Calculated properties

Q: What does r2SCAN give for the Ca-Ti-Pt-Zn compound CaTiPt2Zn (I-4m2, no. 119)?
A: The shear modulus is 26.1 GPa, the Young modulus is 72.8 GPa, the Poisson's ratio is 0.39, the theoretical density is 9.47 g cm⁻³, the bulk modulus (K) is 110 GPa and the universal anisotropy is 0.66.